{"compound": "3C-SiC", "space_group": "F-43m", "system": "beryllium incorporated on the carbon sublattice (BeC), +4 charge state, Be relaxes to an interstitial-like position next to the vacated site", "method": "PBEsol", "remark": "from a small supercell, whose images affect the defect strongly", "beryllium–carbon separation (3 closest C atoms neighbouring Be or its initial position) [angstrom]": 1.83, "Be–C stretching force constant for the 3 nearest C atoms among the neighbors of Be and of its initial site [eV/Å²]": 4.8, "beryllium–silicon separation (3 closest Si atoms neighbouring Be or its initial position) [angstrom]": 2.30, "Be–Si stretching force constant for the 3 nearest Si atoms among the neighbors of Be and of its initial site [eV/Å²]": 4.9, "length of the 4th to 6th shortest Be···Si contacts among Si atoms neighboring Be or its site before relaxation [angstrom]": 2.34, "stretching constant k(Be–Si) for the 4th–6th nearest Si among atoms neighboring Be or its starting site [eV/Å²]": 3.6}